First-principles data

| Formula | System | Functional | Remark | Result |
|---|---|---|---|---|
| gaseous Sn(CH2SiMe3)Cl3 | name: trichloro(trimethylsilylmethyl)tin | ωB97X-D3(BJ) | - | zero-point vibrational energy 3.892 eV |
| gaseous Sn(NHMe)4 | name: tetrakis(methylamido)tin | ωB97X-D3(BJ) | - | zero-point vibrational energy 5.891 eV |
| gaseous AlPhCl2⁻ | doublet, anion of: dichloro(phenyl)aluminium | ωB97X-D3(BJ) | - | zero-point vibrational energy 2.543 eV |
| gaseous S3⁻ | doublet, anion of: trisulfur | ωB97X-D3(BJ) | - | zero-point vibrational energy 0.090 eV |
| gaseous PdOF | name: fluorooxopalladium | ωB97X-D3(BJ) | - | zero-point vibrational energy 0.105 eV |
| gaseous ZrCl3(OtBu)⁺ | doublet, cation of: (tert-butoxo)trichlorozirconium | ωB97X-D3(BJ) | - | zero-point vibrational energy 3.452 eV |
| gaseous BFI2⁻ | doublet, anion of: fluorodiiodoborane | ωB97X-D3(BJ) | - | zero-point vibrational energy 0.162 eV |
| gaseous YBr2(NH2)⁺ | doublet, cation of: amidodibromoyttrium | ωB97X-D3(BJ) | - | zero-point vibrational energy 0.695 eV; harmonic frequency of the softest vibrational mode 52 cm^-1; highest harmonic frequency 3547 cm^-1 |
| gaseous TaF5(NH3)⁺ | doublet, in loosely held pieces, cation of: amminepentafluorotantalum | ωB97X-D3(BJ) | - | zero-point vibrational energy 1.236 eV |
| gaseous SbEt2⁺ | singlet, cation of: diethylantimony | ωB97X-D3(BJ) | - | zero-point vibrational energy 3.548 eV |
| gaseous 4-CF3C6H4NH2⁺ | doublet, cation of: 4-(trifluoromethyl)aniline | ωB97X-D3(BJ) | - | zero-point vibrational energy 3.367 eV |
| gaseous SiF4(PMe3)⁺ | doublet, in loosely held pieces, cation of: tetrafluoro(trimethylphosphine)silicon | ωB97X-D3(BJ) | - | zero-point vibrational energy 3.440 eV |
| gaseous CoOF | name: fluorooxocobalt | ωB97X-D3(BJ) | - | zero-point vibrational energy 0.112 eV |
| gaseous MoOCl3⁻ | triplet, anion of: trichlorooxomolybdenum | ωB97X-D3(BJ) | - | zero-point vibrational energy 0.171 eV; harmonic frequency of the softest vibrational mode 70 cm^-1; highest harmonic frequency 1032 cm^-1 |
| gaseous Ti(MeCp)I3⁻ | doublet, anion of: triiodo(methylcyclopentadienyl)titanium | ωB97X-D3(BJ) | - | zero-point vibrational energy 3.136 eV |
| gaseous ZnPh2⁻ | doublet, anion of: diphenylzinc | ωB97X-D3(BJ) | the ion is at best metastable | zero-point vibrational energy 4.893 eV |
| gaseous FeH(CO) | name: carbonylhydridoiron | ωB97X-D3(BJ) | - | zero-point vibrational energy 0.361 eV; harmonic frequency of the softest vibrational mode 245 cm^-1; highest harmonic frequency 2113 cm^-1 |
| gaseous Se(OEt)2 | name: diethoxoselenium | ωB97X-D3(BJ) | - | zero-point vibrational energy 3.866 eV |
| gaseous InBr3(SMe2)⁻ | doublet, anion of: tribromo(dimethyl sulfide)indium | ωB97X-D3(BJ) | - | zero-point vibrational energy 2.175 eV |
| gaseous Mg(iPr-amd) | name: (N,N'-diisopropylacetamidinato)magnesium | ωB97X-D3(BJ) | - | zero-point vibrational energy 6.690 eV |
| gaseous WOCl4⁻ | doublet, anion of: tetrachlorooxotungsten | ωB97X-D3(BJ) | - | zero-point vibrational energy 0.226 eV; harmonic frequency of the softest vibrational mode 42 cm^-1; highest harmonic frequency 1083 cm^-1 |
| gaseous [(LiI)2]⁺ | doublet, rearranged, cation of: lithium iodide dimer | ωB97X-D3(BJ) | - | zero-point vibrational energy 0.094 eV |
| gaseous RuF3(NH2)⁺ | doublet, cation of: amidotrifluororuthenium | ωB97X-D3(BJ) | - | zero-point vibrational energy 0.932 eV; harmonic frequency of the softest vibrational mode 159 cm^-1; highest harmonic frequency 3562 cm^-1 |
| gaseous Mo(C2H4)(CO)3⁻ | doublet, anion of: tricarbonyl(ethylene)molybdenum | ωB97X-D3(BJ) | - | zero-point vibrational energy 2.066 eV |